First-principles data

Crystal  Space group  System  Theory  Remark  Result
Br3 Co1 H4 N1  P63, No. 173  -  GGA-PBEsol  -  density of states within about 0.4 eV of the Fermi energy 0.423 states/eV per atom; spin polarization near the Fermi level -63.65 %; maximum site-projected spin moment 2.376 μ_B
Br6 Ca2 Pb1  P-31m, No. 162  -  PET-OMat-S+D3(BJ) (machine-learned potential)  -  arithmetic mean of the Voigt and Reuss shear moduli 7.84 GPa; Young's modulus (Voigt–Reuss–Hill average) 20.06 GPa; C11 36.85 GPa; C12 10.77 GPa; C13 8.61 GPa; C33 16.75 GPa
ordered Sn0.5Si0.125Ge0.375  Pmm2, No. 25  -  optB86b-vdW  -  density of states within about 0.2 eV of the Fermi energy 0.119 states/eV per atom
ordered In0.25Ga0.75As0.25P0.25Sb0.5  I212121, No. 24  -  r2SCAN+rVV10  doubtful: it includes the strain energy of another functional's geometry  enthalpy of formation -0.27 eV atom⁻¹
Fe1 N1 Ti1  P4/nmm, No. 129  spins up-down-up-down  GGA-PBEsol  -  mean nearest-neighbour distance 1.976 Å
Hg1 Pb6 S1 Te6  R3m, No. 160  -  PET-OMAD-S (machine-learned potential)  -  C11 46.55 GPa; C12 47.44 GPa; C13 36.34 GPa; C33 56.14 GPa; C44 -2.17 GPa
Co1 Cu3 Ni12  P4/mmm, No. 123  -  r²SCAN  -  magnetic moment per atom 0.57 μ_B/atom
Bi1 Ti2  I4/mmm, No. 139  at 6 GPa  GGA-PBEsol  -  volume per atom 18.6 Å^3/atom
Cu2 Se3 Si1  Cc, No. 9  -2.4% biaxial strain in the (010) plane  LDA+U  -  computed band gap 0.72 eV
Cr3 Nb5  P4/mmm, No. 123  -  PET-OMat-S (machine-learned potential)  -  volume per atom 15.8 Å^3/atom
Cl1 Cs1 O2  Cmcm, No. 63  +3% biaxial strain in the (100) plane  GLLB-SC  doubtful: the differences between the cells may be largely numerical noise or rounding  harmonic mean of the directional hole effective masses 3.155 mₑ
Ag3 Pd12 Sn1  P4/mmm, No. 123  -  GGA-PBEsol  -  computed band gap 0.00 eV